Computed values

| compound | case | functional | remark | impurity segregation energy with respect to the substitutional position in bulk Cu (negative = attractive) [eV] |
|---|---|---|---|---|
| Fe at the Σ5 symmetric tilt grain boundary on the (210) plane with [001] tilt axis in fcc Cu | substituting for Cu 1.1 Å from the boundary plane, one solute atom per 0.86 nm² | r2SCAN meta-GGA | this method missed its lab check | 0.05 |